Computed values

* amorphous In-Zn oxide (In:Zn = 1:3), In atom (bonded to 6 O; 4.00 Å from the defect) at an O vacancy (charge 0; the missing O was bonded to 2 In and 2 Zn; nearest metals Zn at 1.6 Å, Zn at 1.8 Å, In at 1.9 Å, In at 2.8 Å and Zn at 2.9 Å): HSE06 on r2SCAN geometries (remark: such values missed their lab check, which had only other elements; a learned potential made the glass) quadrupole coupling C_Q of ¹¹⁵In 258 MHz
* amorphous In2O3, In atom (neighbours O at 2.09, 2.12, 2.20 and 2.20 Å; H at 1.73 Å; nearest metal In at 3.07 Å; 1.73 Å from the defect) at interstitial H (charge -1; as H on metal; nearest metals In at 1.7 Å, In at 2.0 Å, In at 3.0 Å, In at 3.1 Å and In at 3.1 Å): LAK on r2SCAN geometries (remark: such values missed their lab check, which had only other elements; a learned potential made the glass; usually not the lowest form at this charge; includes a lasting rearrangement of the glass) quadrupole coupling C_Q of ¹¹⁵In -192 MHz, field-gradient asymmetry η 0.06
* In-Ga-O in the amorphous phase (In:Ga at. ratio 1:1), In atom (bonded to 4 O; to 5 O without the defect; 2.15 Å from the defect) at an O vacancy holding one H (charge +1; as H on metal; the missing O was bonded to 2 In and 2 Ga; nearest metals In at 2.2 Å, Ga at 2.4 Å, Ga at 2.4 Å, In at 2.8 Å and Ga at 3.4 Å): LAK on r2SCAN geometries (remark: such values missed their lab check, which had only other elements; a learned potential made the glass) quadrupole coupling C_Q of ¹¹⁵In -137 MHz
* reduced-density amorphous InGaZnO4 (ρ = 5.24 g cm⁻³), In atom (bonded to 5 O and 1 H; to 6 O without the defect; 2.25 Å from the defect) at an O vacancy holding two H (charge 0; as two H on metals; the missing O was bonded to 2 In and 1 Ga; nearest metals Ga at 1.8 Å, In at 2.3 Å, In at 2.4 Å, Ga at 3.2 Å and Ga at 3.4 Å): r2SCAN meta-GGA (remark: such values missed their lab check, which had only other elements; a learned potential made the glass) quadrupole coupling C_Q of ¹¹⁵In -129 MHz, field-gradient asymmetry η 0.61
* amorphous In-Ga-Zn oxide (In:Ga:Zn = 4:2:3), In atom (bonded to 6 O at 2.05 to 2.26 Å), defect-free, quenched sample 2: r2SCAN with semicore states (remark: such values missed their lab check, which had only other elements; a learned potential made the glass) quadrupole coupling C_Q of ¹¹⁵In -128 MHz
* amorphous In-Ga-Zn oxide (In:Ga:Zn = 3:1:2), In atom (neighbours O at 2.18, 2.19, 2.20, 2.26 and 2.38 Å; H at 1.79 Å; nearest metal Zn at 3.04 Å; 1.79 Å from the defect) at an O vacancy holding one H (charge +1; as H on metal; the missing O was bonded to 3 In; nearest metals In at 2.0 Å, In at 2.3 Å, In at 2.5 Å, Zn at 3.6 Å and In at 3.7 Å): r2SCAN meta-GGA (remark: such values missed their lab check, which had only other elements; a learned potential made the glass) quadrupole coupling C_Q of ¹¹⁵In -291 MHz, field-gradient asymmetry η 0.57
* In-Zn-O in the amorphous phase (In:Zn at. ratio 1:2), In atom (bonded to 5 O at 2.05 to 2.21 Å), defect-free, quenched sample 1: LAK on r2SCAN geometries (remark: such values missed their lab check, which had only other elements; a learned potential made the glass) quadrupole coupling C_Q of ¹¹⁵In -193 MHz
* a-In–Ga–Zn–O with cation ratio In:Ga:Zn = 3:1:1, In atom (bonded to 5 O; 3.54 Å from the defect) at an O vacancy holding two H (charge +2; as one H on metal and a hydroxyl; the missing O was bonded to 3 In; nearest metals In at 1.8 Å, In at 2.5 Å, In at 2.7 Å, Zn at 3.3 Å and In at 3.5 Å): HSE06 on r2SCAN geometries (remark: such values missed their lab check, which had only other elements; a learned potential made the glass) quadrupole coupling C_Q of ¹¹⁵In -275 MHz
* a-In–Ga–Zn–O with cation ratio In:Ga:Zn = 1:4:1, In atom (bonded to 5 O at 2.03 to 2.35 Å), defect-free, quenched sample 2: HSE06 on r2SCAN geometries (remark: such values missed their lab check, which had only other elements; a learned potential made the glass) quadrupole coupling C_Q of ¹¹⁵In -316 MHz
* a-In–Ga–Zn–O with cation ratio In:Ga:Zn = 5:1:3, In atom (with a share of the trapped electrons; neighbours O at 2.15, 2.17, 2.19 and 2.36 Å; nearest metal In at 3.11 Å; 3.06 Å from the defect) at interstitial H (charge -1; as a hydroxyl; nearest metals Zn at 2.4 Å, In at 2.6 Å, In at 2.7 Å, In at 2.7 Å and In at 2.8 Å): HSE06 on r2SCAN geometries (remark: such values missed their lab check, which had only other elements; a learned potential made the glass; it may ionize in a larger cell; metals trap two of the electrons, and in HSE06 such forms are almost never as stable as charge +1; the sign means little, as η is near 1) quadrupole coupling C_Q of ¹¹⁵In 159 MHz, field-gradient asymmetry η 0.96
* amorphous In-Ga-Zn oxide (In:Ga:Zn = 4:1:1), In atom (bonded to 6 O; 3.89 Å from the defect) at an O vacancy (charge +2; the missing O was bonded to 2 In and 1 Ga; nearest metals In at 2.1 Å, In at 2.2 Å, Ga at 2.2 Å, In at 3.2 Å and In at 3.9 Å): r2SCAN meta-GGA (remark: such values missed their lab check, which had only other elements; a learned potential made the glass) quadrupole coupling C_Q of ¹¹⁵In -177 MHz, field-gradient asymmetry η 0.87
* amorphous In-Ga oxide (In:Ga = 1:5), In atom (bonded to 5 O; to 6 O without the defect; 2.03 Å from the defect) at an O vacancy (charge +2; the missing O was bonded to 1 In and 3 Ga; nearest metals In at 2.0 Å, Ga at 2.2 Å, Ga at 2.4 Å, Ga at 2.8 Å and Ga at 3.3 Å): LAK on r2SCAN geometries (remark: such values missed their lab check, which had only other elements; a learned potential made the glass; includes a lasting rearrangement of the glass) quadrupole coupling C_Q of ¹¹⁵In 304 MHz
* a-In–Ga–Zn–O with cation ratio In:Ga:Zn = 2:1:1, In atom (bonded to 5 O; 2.59 Å from the defect) at interstitial H (charge -1; as a hydroxyl; nearest metals Ga at 2.4 Å, Zn at 2.5 Å, In at 2.6 Å, Zn at 2.7 Å and Ga at 3.1 Å): LAK on r2SCAN geometries (remark: such values missed their lab check, which had only other elements; a learned potential made the glass; metals trap two of the electrons, and in HSE06 such forms are almost never as stable as charge +1; includes a lasting rearrangement of the glass) quadrupole coupling C_Q of ¹¹⁵In -214 MHz
* a-In–Ga–Zn–O with cation ratio In:Ga:Zn = 10:1:1, In atom (bonded to 5 O; 2.42 Å from the defect) at an O vacancy (charge +2; the missing O was bonded to 4 In; nearest metals In at 2.3 Å, In at 2.4 Å, In at 2.4 Å, In at 2.8 Å and In at 3.4 Å): LAK on r2SCAN geometries (remark: such values missed their lab check, which had only other elements; a learned potential made the glass) quadrupole coupling C_Q of ¹¹⁵In 132 MHz
* In-Zn-O in the amorphous phase (In:Zn at. ratio 2:1), In atom (bonded to 5 O at 2.07 to 2.24 Å), defect-free, quenched sample 1: r2SCAN meta-GGA (remark: such values missed their lab check, which had only other elements; a learned potential made the glass) quadrupole coupling C_Q of ¹¹⁵In -297 MHz, field-gradient asymmetry η 0.77
* In-Ga-O in the amorphous phase (In:Ga at. ratio 3:1), In atom (with a share of the trapped electrons; neighbours O at 2.14, 2.18, 2.23 and 2.35 Å; nearest metal Ga at 2.70 Å; 3.79 Å from the defect) at an O vacancy holding one H (charge -1; as H on metal; the missing O was bonded to 1 In and 2 Ga; nearest metals Ga at 1.8 Å, In at 2.0 Å, Ga at 2.7 Å, Ga at 3.0 Å and Ga at 3.5 Å): r2SCAN meta-GGA (remark: such values missed their lab check, which had only other elements; a learned potential made the glass; it may ionize in a larger cell; metals trap two of the electrons, and in HSE06 such forms are almost never as stable as charge +1; the sign means little, as η is near 1) quadrupole coupling C_Q of ¹¹⁵In 318 MHz, field-gradient asymmetry η 0.86
* amorphous In-Ga-Zn oxide (In:Ga:Zn = 3:2:1), In atom (neighbours O at 2.16, 2.21, 2.23, 2.24 and 2.37 Å; H at 1.87 Å; nearest metal Ga at 3.12 Å; 1.87 Å from the defect) at interstitial H (charge -1; as H on metal; nearest metals In at 1.9 Å, In at 2.0 Å, Ga at 2.8 Å, Ga at 3.0 Å and In at 3.5 Å): r2SCAN meta-GGA (remark: such values missed their lab check, which had only other elements; a learned potential made the glass; the structure isn't a minimum in HSE06; usually not the lowest form at this charge) quadrupole coupling C_Q of ¹¹⁵In 204 MHz, field-gradient asymmetry η 0.86
* amorphous In-Ga-Zn oxide (In:Ga:Zn = 2:1:2), In atom (with a share of the trapped electrons; neighbours O at 2.16, 2.17, 2.21 and 2.25 Å; nearest metal Zn at 2.62 Å; 2.85 Å from the defect) at interstitial H (charge -1; as a hydroxyl; nearest metals Zn at 2.4 Å, Zn at 2.4 Å, Zn at 2.6 Å, In at 2.9 Å and In at 3.0 Å): r2SCAN meta-GGA (remark: such values missed their lab check, which had only other elements; a learned potential made the glass; it may ionize in a larger cell; metals trap two of the electrons, and in HSE06 such forms are almost never as stable as charge +1; includes a lasting rearrangement of the glass) quadrupole coupling C_Q of ¹¹⁵In -198 MHz, field-gradient asymmetry η 0.57
* In-Zn-O in the amorphous phase (In:Zn at. ratio 5:1), In atom (bonded to 5 O; 3.84 Å from the defect) at an O vacancy (charge +2; the missing O was bonded to 3 In; nearest metals In at 2.0 Å, In at 2.3 Å, In at 2.7 Å, In at 3.2 Å and In at 3.3 Å): HSE06 on r2SCAN geometries (remark: such values missed their lab check, which had only other elements; a learned potential made the glass) quadrupole coupling C_Q of ¹¹⁵In -373 MHz
* a-In–Ga–Zn–O with cation ratio In:Ga:Zn = 2:2:1, In atom (bonded to 6 O; 3.23 Å from the defect) at interstitial H (charge -1; as H on metal; nearest metals Zn at 1.8 Å, In at 1.8 Å, Ga at 2.5 Å, Ga at 3.1 Å and In at 3.2 Å): r2SCAN meta-GGA (remark: such values missed their lab check, which had only other elements; a learned potential made the glass; usually not the lowest form at this charge) quadrupole coupling C_Q of ¹¹⁵In -377 MHz, field-gradient asymmetry η 0.73
* a-In–Ga–Zn–O with cation ratio In:Ga:Zn = 1:1:2, In atom (bonded to 5 O; 3.16 Å from the defect) at an O vacancy (charge 0; the missing O was bonded to 2 In and 2 Zn; nearest metals Zn at 1.7 Å, In at 2.0 Å, In at 2.1 Å, Zn at 2.4 Å and In at 3.2 Å): r2SCAN meta-GGA (remark: such values missed their lab check, which had only other elements; a learned potential made the glass) quadrupole coupling C_Q of ¹¹⁵In -116 MHz, field-gradient asymmetry η 0.50
* a-In–Ga–Zn–O with cation ratio In:Ga:Zn = 5:1:6, In atom (bonded to 5 O; 3.70 Å from the defect) at interstitial H (charge +1; as a hydroxyl; nearest metals Zn at 2.5 Å, In at 2.5 Å, Ga at 2.6 Å, Zn at 2.7 Å and Zn at 3.0 Å): r2SCAN meta-GGA (remark: such values missed their lab check, which had only other elements; a learned potential made the glass; includes a lasting rearrangement of the glass) quadrupole coupling C_Q of ¹¹⁵In -269 MHz, field-gradient asymmetry η 0.58
* In-Ga-O in the amorphous phase (In:Ga at. ratio 2:1), In atom (bonded to 5 O; 3.13 Å from the defect) at interstitial H (charge +1; as a hydroxyl; nearest metals Ga at 2.3 Å, Ga at 2.5 Å, In at 2.7 Å, In at 3.1 Å and In at 3.3 Å): LAK on r2SCAN geometries (remark: such values missed their lab check, which had only other elements; a learned potential made the glass; includes a lasting rearrangement of the glass) quadrupole coupling C_Q of ¹¹⁵In 134 MHz
* In-Zn-O in the amorphous phase (In:Zn at. ratio 1:1), In atom (bonded to 5 O; 3.91 Å from the defect) at an O vacancy (charge 0; the missing O was bonded to 1 In and 3 Zn; nearest metals In at 1.5 Å, Zn at 1.7 Å, Zn at 2.4 Å, Zn at 2.4 Å and In at 3.4 Å): r2SCAN meta-GGA (remark: such values missed their lab check, which had only other elements; a learned potential made the glass) quadrupole coupling C_Q of ¹¹⁵In 261 MHz, field-gradient asymmetry η 0.52